Formula	Space group	Case	Functional	Remark	Result
single gas-phase pair of neutral Cr and Ni atoms	-	lowest electronic state found, head-on collision, vs. center-of-mass energy	scalar-relativistic PBE0	not checked against measurements	turning-point distance for a collision energy of 1000 eV 0.516 angstrom; turning-point distance for a collision energy of 3000 eV 0.3595 angstrom
hexagonal TiB2	-	-	rev-vdW-DF2	not checked against measurements	enthalpy of formation at 298 K (harmonic approximation) -1.089 eV per atom
WC	#187	tungsten-site nickel (Ni_W)	PBEsol on r2SCAN geometries	not checked against measurements	defect formation energy of dissolved Ni, chemical potentials fixed by bulk Ni and bulk W 3.46 eV
acetone adsorbed on Ru(0001), with a quarter layer of O in hcp hollows (2×2)	-	coverage 0.99 × 10¹⁴ cm⁻², molecular state	r2SCAN+rVV10	-	shortest O_ads–Ru_surf bond distance 2.11 angstrom; largest change in carbon-oxygen bond length on adsorption 0.023 angstrom; largest-magnitude change in C-C bond length on adsorption (signed) -0.021 angstrom
gas-phase ligand-exchange reaction In(CH3)3 + Al(C2H5)3 → In(C2H5)(CH3)2 + Al(C2H5)2(CH3)	-	-	collision-limit rate theory on PBE0-D3(BJ)//ωB97X-D3(BJ)	not checked against measurements; no saddle was found, and the real rate may be far lower	log10 of an upper limit on the rate constant (cm³ molecule⁻¹ s⁻¹) at 100 °C in the high-pressure limit -9.6; log10 of an upper limit on the rate constant (cm³ molecule⁻¹ s⁻¹) at 200 °C in the high-pressure limit -9.6; log10 of an upper limit on the rate constant (cm³ molecule⁻¹ s⁻¹) at 300 °C in the high-pressure limit -9.5; log10 of an upper limit on the rate constant (cm³ molecule⁻¹ s⁻¹) at 400 °C in the high-pressure limit -9.5
zinc-blende GaAs	F-43m	interstitial Li, with the pure elements as reservoirs	r2SCAN with HSE06 band edges	a lower state may be missing; not checked against measurements	formation energy for E_F in the middle of the band gap -0.36 eV; favored charge state for the Fermi level at the gap center 1 e
cubic AlP	-	phosphorus-site hydrogen (H_P), q = +2, H relaxed off-site, no electron–phonon scattering, defect density 1e20 cm⁻³	r2SCAN + T-matrix and Boltzmann transport	this method missed its lab check on dopants that give free carriers; the defect's scattering is probably a little low	κ_ph at T = 200 K 55.8 W/m-K; κ_ph at T = 400 K 33.3 W/m-K; κ_ph at T = 600 K 24.7 W/m-K
underdense amorphous InGaZnO4 of density 5.53 g/cm³	-	In atom (bonded to 5 O; 3.08 Å from the defect) at an O vacancy (charge +2; the missing O was bonded to 3 In and 1 Ga; nearest metals Ga at 2.1 Å, In at 2.4 Å, In at 2.4 Å, In at 2.6 Å and In at 3.1 Å)	r2SCAN meta-GGA	not checked against measurements; a learned potential made the glass; without the cell's charged background, about 0.2 eV higher per unit of positive charge; with the core hole its sign may differ	initial-state indium 1s core-electron binding energy minus its mean value in the film without defects -0.17 eV; defect-induced initial-state shift in the In 1s binding energy of the same atom 0.11 eV
single silver atom substituted into the copper lattice 3.7 Å beneath the (110) face	-	-	rev-vdW-DF2	-	height of the silver atom over the uppermost atoms of the pristine surface -3.68 angstrom; off-center displacement of Ag 0.06 angstrom; distance between Ag and the closest Cu atom 2.59 angstrom; net Bader charge of Ag -0.18 e; maximum relaxation distance of any host atom 0.13 angstrom
ion-pair production in the gas phase (e + RhH(CO) → CO⁺ + RhH⁻ + e)	-	-	CCSD(T)//ωB97X-D3(BJ)	not checked against measurements; some of this molecule's thresholds have a large triples correction; spin-contaminated	thermochemical reaction threshold ΔE(0 K) 15.19 eV
monoclinic ZrO2	-	vacant oxygen site (Va_O), charge -1, spin 1/2, on the O site with 4 Zr at a mean 2.21 Å, about C1 symmetry, nucleus: Zr with 6 O at 2.03 to 2.32 Å, 3.31 Å from the atom with the most spin	r2SCAN on HSE06 geometries	-	Voronoi atomic spin population ρ 0.082 electrons
amorphous mixed oxide of indium, gallium and zinc in the atomic proportions 3:1:1	-	In atom (bonded to 6 O at 2.06 to 2.60 Å), defect-free, melt-quenched sample 3	LAK on r2SCAN geometries	such values missed their lab check, which had only other elements; a learned potential made the glass	nuclear quadrupole interaction constant C_Q(¹¹⁵In) 224 MHz
gaseous Ti(OtBu)3	-	name: tris(tert-butoxo)titanium	ωB97M-V//ωB97X-D3(BJ)	not checked against measurements	IE_v 6.71 eV; adiabatic ionization potential 6.35 eV; EA (vertical) 0.03 eV; AEA 0.21 eV; vertical detachment energy (VDE) of the anion 0.31 eV
Sb single atom + V_S(top) in free-standing 1H-WS2 monolayer	-	-	rev-vdW-DF2 on r2SCAN+rVV10 geometries	the same calculation in r2SCAN+rVV10 missed its lab check	E_sheet + E_free atom − E_sheet+atom at the most stable site 3.11 eV; saddle-point energy for permeation relative to the free atom 4.80 eV; most favorable site energy, adatom on the perfect sheet as reference -2.82 eV; energy of the penetration transition state referenced to the adatom on the pristine sheet 5.09 eV
gas-phase dissociation GaMe2Ph⁺ → GaMe2⁺ + Ph	-	-	ωB97M-V//ωB97X-D3(BJ)	not checked against measurements	dissociation energy D_0 1.13 eV
amorphous mixed oxide of indium, gallium and zinc in the atomic proportions 4:1:1	-	O atom (of a hydroxyl; neighbours Zn at 2.02 Å (which has 4 O), In at 2.25 Å (5 O), In at 2.40 Å (5 O); H at 0.992 Å; 0.99 Å from the defect) at interstitial H (charge +1; as a hydroxyl; nearest metals Zn at 2.5 Å, In at 2.6 Å, Ga at 2.6 Å, In at 2.7 Å and In at 3.0 Å)	LAK on r2SCAN geometries	such values missed their lab check; a learned potential made the glass	C_Q(¹⁷O) -4.64 MHz; quadrupolar asymmetry parameter η_Q 0.20
aqueous cleavage of the Si-C bond of Si(OH)3-CH2Cl (a cluster model of a low-k film, as made or after a plasma) by F⁻	-	3 additional explicit water molecules, 1 M etchant, associative mechanism	PBE0-D3(BJ)/SMD//B3LYP-D4	this method missed its lab check; the change with temperature is unreliable	log10(k_Eyring/s⁻¹) per bond at 80 °C with 1 mol/L etchant -7.4
gas-phase dissociative electron attachment e⁻ + Hf(NEt2)3 → Hf(NEt2)2 + NEt2⁻	-	-	B2GP-PLYP-D3(BJ)//ωB97X-D3(BJ)	not checked against measurements	thermochemical reaction threshold ΔE(0 K) 3.30 eV
the gas-phase reaction ZrCl3(OiPr) → ZrCl3 + OiPr	-	-	ωB97M-V//PBE0-D3(BJ)	not checked against measurements	bond strength as the dissociation enthalpy at T = 298 K 491.3 kJ mol⁻¹; reaction Gibbs free energy at 298 K and 1 bar 443 kJ mol⁻¹; reaction Gibbs free energy at 500 K and 1 bar 408 kJ mol⁻¹; reaction Gibbs free energy at 700 K and 1 bar 373 kJ mol⁻¹
reaction NiCp2* → Ni(cyclo[CCHCHCHCH])(Cp)* + H* on Ni/Si-terminated NiSi(111) precovered with 1.9 (Cp) per nm²	-	surface cell area 1.54 nm²	harmonic transition-state theory on RPBE//rev-vdW-DF2	may be too fast, as any rise to the separated fragments isn't counted	log10(k_1/s⁻¹), forward step, T = 200 °C 2.3; log10(k_1/s⁻¹), forward step, T = 300 °C 4.4; log10(k_1/s⁻¹), forward step, T = 400 °C 5.8
Ir	#225	vacancy-trapped fluorine, F adjacent to 9 Ir	RPBE on rescaled r2SCAN geometries	not checked against measurements	binding energy of interstitial fluorine to the vacancy excluding ZPE (positive for attraction) 3.95 eV; trapping energy of interstitial fluorine at the vacancy (positive if trapping is favourable, including r2SCAN zero-point energy) 4.00 eV
bare amorphous HfO2 surface	-	reaction HfCl4 → HfCl3* + Cl* at a full inhibitor layer of (dimethylamino)trimethylsilane (bound by SiMe3(NMe2) → SiC3H9* + C2H6N*; 0.8 per nm²), supercell area 1.19 nm², p_gas = 10 Pa	transition-state theory on optB88-vdW//r2SCAN+rVV10	not checked against measurements; from a constrained structure, not a true saddle; one patch of a glass that a learned potential made; with estimated vibrations	lg(k/s⁻¹) for the reaction starting from the adsorbed state, 250 °C 11.7
methylated amorphous SiO2 as a model for SiOCH, with 2.8 Si–CH3 nm⁻² and 1.4 OH nm⁻²	-	reaction [C2H3O2]* + Ru(chd)(CO)3 → [C2H3O2]Ru(chd)(CO)2* + CO (Ru(chd)(CO)3 = tricarbonyl(1,3-cyclohexadiene)ruthenium) at a full inhibitor layer of acetic acid (bound by AcOH + OH* → C2H3O2* + H2O; 0.7 per nm²), supercell area 1.45 nm², p_gas = 10 Pa	transition-state theory on optB88-vdW//r2SCAN+rVV10	not checked against measurements; an unconfirmed saddle; one patch of a glass that a learned potential made; the slab may have a lower form; with estimated vibrations	log10 of the site-normalized net reaction rate in s⁻¹ at 150 °C, with competing channels neglected -13.7; log10 of the site-normalized net reaction rate in s⁻¹ at 250 °C, with competing channels neglected -11.2; log10 of the site-normalized net reaction rate in s⁻¹ at 350 °C, with competing channels neglected -9.4
attack of H3PO4(aq) that breaks the Si–N bond of Si(NH2)F2-NH2 (a cluster representing silicon nitride)	-	3 additional explicit water molecules, 1 M etchant, associative mechanism	PBE0-D3(BJ)/SMD//B3LYP-D4	this method missed its lab check; in ωB97M-V/SMD it lies below a neighboring minimum, so is no barrier from that side	ΔG of TS2 vs. separated reactants (H transfer, 25 °C) 18.4 kJ mol⁻¹; ΔG‡ of TS5 measured from the separated reactants (2 H transfers, 25 °C) -82.7 kJ mol⁻¹